Formula, Method, Remark, Result
individual Co adatom on Pt(111) in the presence of 0.25 ML of coadsorbed S, transition-state theory on RPBE with r2SCAN+rVV10's prefactor, not checked against measurements; the added element's arrangement is assumed, hopping rate per path in the easiest direction at 25 °C 200000 s⁻¹; hopping rate per path in the easiest direction at 100 °C 5.6e+06 s⁻¹; hopping rate per path in the easiest direction at 250 °C 2.6e+08 s⁻¹; hopping rate per path in the easiest direction at 400 °C 2.1e+09 s⁻¹
isolated Au adatom on Cu(100) under 1.5% biaxial compressive strain, transition-state theory on PBEsol with r2SCAN+rVV10's prefactor, not checked against measurements, hopping rate per path in the easiest direction at 25 °C 300 s⁻¹; hopping rate per path in the easiest direction at 100 °C 28000 s⁻¹; hopping rate per path in the easiest direction at 250 °C 5e+06 s⁻¹; hopping rate per path in the easiest direction at 400 °C 8.8e+07 s⁻¹
lone Ga ad-atom on Ti(0001), transition-state theory on PBEsol, the same calculation in r2SCAN+rVV10 missed its lab check on barriers; the program warned about an electronic state, hopping rate per path in the easiest direction at 25 °C 1.1e+11 s⁻¹
a single Al adatom on Al(111) under 3% of biaxial tension, transition-state theory on RPBE with r2SCAN+rVV10's prefactor, "not checked against measurements; only a scale, as the barrier is under 3 kT", hopping rate per path in the easiest direction at 25 °C 4.8e+11 s⁻¹; hopping rate per path in the easiest direction at 100 °C 7.3e+11 s⁻¹; hopping rate per path in the easiest direction at 250 °C 1.2e+12 s⁻¹; hopping rate per path in the easiest direction at 400 °C 1.6e+12 s⁻¹